How well do first-principles methods describe orthorhombic KMgCl3?

Density: calculated: r²SCAN+rVV10 2.39 g/cm³; r2SCAN 2.34 g/cm³ | measured: 2.34 g/cm³ (orthorhombic perovskite, single crystal, direct density measurement)